Computed values

| crystal | symmetry | case | theory | remark | surface energy [J/m²] |
|---|---|---|---|---|---|
| TaRu3 | Pm-3m | (221) surface | r2SCAN meta-GGA | - | 2.78 |
| (21̄0)-oriented triclinic SnIn₅Sb₃Te surface | P1 | - | r2SCAN meta-GGA | - | 0.44 |
| (101̄0)-oriented 8H hexagonal barium manganite surface | - | - | r2SCAN+U | may be polar | 1.22 |
| δ′-Ti2N | I41/amd | (100) surface | r2SCAN meta-GGA | - | 2.04 |